DFT results

HSE06 ΔSCF on r2SCAN+rVV10 geometries gives a C atom (in C2H3O2; bonded to 2 O and C) of reacted acetic acid (split into C2H3O2 (on In and Zn) and H (on O)) on pristine surface of amorphous InGaZnO4 (θ = 0.86 nm⁻²) (remark: its lab check passed, but had no case like this; one small patch, and a learned potential made the glass; other products may be lower; less sure, as electrons probably drifted into a level that the hole pulls down) a C 1s BE (vs. E_vac of the adsorbate-free surface, one-point calibration to experiment) of 295.13 eV.

HSE06 ΔSCF on r2SCAN+rVV10 geometries gives a C atom (bonded to O and Ru; one of 3 alike) of intact adsorbed tricarbonyl(2,3-dimethylbutadiene)ruthenium on HfO2(-111) (monoclinic, hydroxylated, 2.3 terminal OH nm⁻² + 2.3 bridging OH nm⁻²) (θ = 0.76 nm⁻²) (remark: its lab check passed, but had no case like this; less sure, as electrons probably drifted into a level that the hole pulls down) a C 1s BE (vs. E_vac of the adsorbate-free surface, one-point calibration to experiment) of 293.43 eV.